DFT results

Formula; Symmetry; System; Method; Remark; Result
hexagonal BN; -; Al_B center, spin-polarized, total moment 1 μB at charge state -1 and 0 μB at charge state -2; DD-r2SCAN; one charge is never the lowest (negative U); "mass-weighted displacement ΔQ between the charge states (-1/-2) 2.03 amu^½ Å; largest displacement of an atom between the charge states (-1/-2) 0.20 Å"
bixbyite In2O3; Ia-3; Zn on In's site next to a vacancy of In, on the In site with 6 O neighbours at a mean 2.18 Å and the In site with 6 O neighbours at a mean 2.19 Å, net spin 4 μB at charge +2 and 3 μB at charge +1; HISS; "the same atoms are lower as another defect; the spin is unsure"; "mass-weighted displacement ΔQ between the charge states (+2/+1) 3.16 amu^½ Å; largest displacement of an atom between the charge states (+2/+1) 0.18 Å"
beta-Si₃N₄; P6₃/m, no. 176; Oᵢ-Oᵢ pair, overall spin moment 0 μB when the defect charge is 0, 1 μB when it is -1, metastable arrangement when it is -1; DFT-HSE06; -; "mass-weighted displacement ΔQ between the charge states (0/-1) 2.75 amu^½ Å; largest displacement of an atom between the charge states (0/-1) 0.43 Å"
4H-SiC; -; Cl_C-Hᵢ pair, C(h) site, total magnetization 1 μ_B (q = +1) and 0 μ_B (q = 0), metastable structure at q = +1; DFT-r2SCAN; depends on the cell's size; "mass-weighted displacement ΔQ between the charge states (+1/0) 0.91 amu^½ Å; largest displacement of an atom between the charge states (+1/0) 0.12 Å"
alpha-Al₂O₃; -; Nb_Al center, spin-polarized, total moment 0 μB at charge state +2 and 1 μB at charge state +1; DD-r2SCAN; -; "mass-weighted displacement ΔQ between the charge states (+2/+1) 1.17 amu^½ Å; largest displacement of an atom between the charge states (+2/+1) 0.11 Å"
ordered Hf₀.₅Zr₀.₅O₂; Pc, no. 7; C_O-Hᵢ pair, on the O sublattice with 2 Hf and 2 Zr neighbours, average bond length 2.19 Å, total magnetization 1 μB for q = 0 and 0 μB for q = -1, in a metastable structure at q = 0; DFT-r2SCAN; one charge is never the lowest (negative U); "mass-weighted displacement ΔQ between the charge states (0/-1) 2.67 amu^½ Å; largest displacement of an atom between the charge states (0/-1) 0.20 Å"
Ga on Hf's site near the interface of amorphous HfO2 on amorphous InGaZnO4; -; 0.6 Å into the amorphous HfO2 from interface 2, at a site bonded to 8 O; DFT-HSE06; "one site in one model; a metastable level; involves a charge at which the stack's own anions bond to each other; this method missed its lab check; includes rebonding"; mass-weighted displacement ΔQ between the charge states (+1/0) 8.9 amu^½ Å
diamond cubic Si; Fd-3m; As on Si's site next to As on Si's site, net spin 0 μB at charge +2 and 1 μB at charge +1; HISS; the pair isn't bound at some charges; "mass-weighted displacement ΔQ between the charge states (+2/+1) 2.05 amu^½ Å; largest displacement of an atom between the charge states (+2/+1) 0.13 Å"
monoclinic ZrO2; P21/c; Ag on Zr's site, net spin 1 μB at charge -2 and 0 μB at charge -3; HISS; -; "mass-weighted displacement ΔQ between the charge states (-2/-3) 4.63 amu^½ Å; largest displacement of an atom between the charge states (-2/-3) 0.41 Å"
monoclinic HfO2; P21/c; interstitial Fe, net spin 2 μB at charge 0 and 1 μB at charge -1; DFT-r2SCAN; -; "mass-weighted displacement ΔQ between the charge states (0/-1) 4.30 amu^½ Å; largest displacement of an atom between the charge states (0/-1) 0.37 Å"
wurtzite AlN; P63mc; interstitial N, net spin 0 μB at charge +3 and 1 μB at charge +2; HISS; -; "mass-weighted displacement ΔQ between the charge states (+3/+2) 3.17 amu^½ Å; largest displacement of an atom between the charge states (+3/+2) 0.48 Å"
wurtzite GaN; -; As_N-Nᵢ pair, spin-polarized, total moment 1 μB at charge state 0 and 0 μB at charge state -1; DFT-HSE06; the pair isn't bound at some charges; "mass-weighted displacement ΔQ between the charge states (0/-1) 2.36 amu^½ Å; largest displacement of an atom between the charge states (0/-1) 0.20 Å"
beta-Ga₂O₃; -; P_O center, O site type: 3 × Ga at mean 1.91 Å, spin polarization 0 μB at q = +3 and 1 μB at q = +2, metastable minimum used for q = +3; DD-r2SCAN; "it has rearranged away from the named sites; one charge is never the lowest (negative U)"; "mass-weighted displacement ΔQ between the charge states (+3/+2) 5.76 amu^½ Å; largest displacement of an atom between the charge states (+3/+2) 0.62 Å"
α-quartz SiO2; P3221; Al on Si's site next to Ge on Si's site, net spin 1 μB at charge 0 and 0 μB at charge -1; DD-r2SCAN; -; "mass-weighted displacement ΔQ between the charge states (0/-1) 2.45 amu^½ Å; largest displacement of an atom between the charge states (0/-1) 0.18 Å"
near-interface oxygen vacancy in a-HfO₂/a-Al₂O₃; -; 0.9 Å from interface 1 in a-HfO₂, coordinated by 1 Al and 2 Hf; DFT-HSE06; "one site in one model; the defect moves or rebonds away from this site; not converged with the cell's size; a lower structure may be missing; this method missed its lab check; includes rebonding"; mass-weighted displacement ΔQ between the charge states (+2/0) 24.3 amu^½ Å